First-principles data

Formula, System, Functional, Remark, Fermi level above the amorphous In2O3 VBM at which charge states +1 and 0 have equal formation energy [eV]
oxygen vacancy near the a-HfO2/a-In2O3 interface, "0.6 Å from interface 1 in a-In2O3, coordinated by 1 Hf and 2 In", r²SCAN, one site in one model; one charge is only metastable; the glass itself may hold the carrier; the same calculation in HSE06 missed its lab check, 1.18